At the mBEEF level, a (001)-oriented Cu1 Ge1 Sr1 surface (No. 198) (film thickness 12.9 Å) (remark: doubtful: it includes the strain energy of another functional's geometry) shows a surface energy of 0.79 J m-2.